{"formula": "TiV2", "sg": "I4/mmm", "xc": "r2SCAN+rVV10", "net magnetization [Bohr magnetons per atom]": 0.00}
{"formula": "Ca₃Pd₄Bi₈", "sg": "Pbam", "xc": "r2SCAN+rVV10", "net magnetization [Bohr magnetons per atom]": 0.00}
{"formula": "Dy-123 (Ba₂DyCu₃O₇)", "xc": "r²SCAN", "remark": "4f moments left out", "net magnetization [Bohr magnetons per atom]": 0.00}
{"formula": "Pb₂MgTeO₆", "sg": "C2/m", "xc": "r2SCAN+U", "net magnetization [Bohr magnetons per atom]": 0.00}
{"formula": "CoAl24B7N32", "sg": "P1", "xc": "PBE0", "remark": "the magnetic order is undecided", "net magnetization [Bohr magnetons per atom]": 0.06}
{"formula": "SC16 GaAs", "xc": "r2SCAN+rVV10", "net magnetization [Bohr magnetons per atom]": 0.00}
{"formula": "Sc₂VTe₄", "sg": "Cm", "xc": "r²SCAN", "net magnetization [Bohr magnetons per atom]": 0.00}
{"formula": "ordered YMg₀.₇₅Zn₀.₂₅", "sg": "P4/mmm", "xc": "r2SCAN+rVV10", "net magnetization [Bohr magnetons per atom]": 0.05}
{"formula": "ZrHg₇As₁₆", "sg": "C2", "xc": "r2SCAN+rVV10", "net magnetization [Bohr magnetons per atom]": 0.00}
{"formula": "Ba3Ag3Cd2", "sg": "Cmcm", "xc": "r²SCAN", "net magnetization [Bohr magnetons per atom]": 0.00}
{"formula": "V₆RuGa", "sg": "Pm3̄", "xc": "r²SCAN", "net magnetization [Bohr magnetons per atom]": 0.00}
{"formula": "Ag₈Ga₇SbSe₈S₈", "sg": "P1", "xc": "r2SCANh", "net magnetization [Bohr magnetons per atom]": 0.00}
{"formula": "ordered YW₀.₀₆₂₅Mo₀.₉₃₇₅O₃", "sg": "P1̄", "xc": "r2SCAN+U", "net magnetization [Bohr magnetons per atom]": 0.00}
{"formula": "Ca₇PbCu₁₆S₁₆", "sg": "P3̄m1", "xc": "r2SCANh", "net magnetization [Bohr magnetons per atom]": 0.00}
{"formula": "Bi12Ta3WO28", "sg": "P1", "xc": "r²SCAN", "net magnetization [Bohr magnetons per atom]": 0.00}
{"formula": "Nb2NiSi2", "sg": "Immm", "xc": "r²SCAN", "net magnetization [Bohr magnetons per atom]": 0.00}
{"formula": "RbScO₂", "sg": "P6₃/mmc", "xc": "r²SCAN", "net magnetization [Bohr magnetons per atom]": 0.00}
{"formula": "YZrRh₂", "sg": "Fm3̄m", "xc": "r²SCAN", "net magnetization [Bohr magnetons per atom]": 0.00}
{"formula": "Sc₆Sb₅Se", "sg": "C2/m", "xc": "r²SCAN", "net magnetization [Bohr magnetons per atom]": 0.00}
{"formula": "Zn₂GeO₄", "sg": "Pnma", "xc": "r²SCAN", "net magnetization [Bohr magnetons per atom]": 0.00}
{"formula": "ErCoGa", "sg": "Pnma", "xc": "GGA-PBEsol", "remark": "4f moments left out", "net magnetization [Bohr magnetons per atom]": 0.00}
{"formula": "GaOF", "sg": "Pnma", "xc": "HSE", "net magnetization [Bohr magnetons per atom]": 0.00}
{"formula": "Mg₂VO₃", "sg": "P3̄m1", "xc": "r2SCAN+U", "net magnetization [Bohr magnetons per atom]": 0.00}
{"formula": "KNaGeO₃", "sg": "Pna2₁", "xc": "r²SCAN", "net magnetization [Bohr magnetons per atom]": 0.00}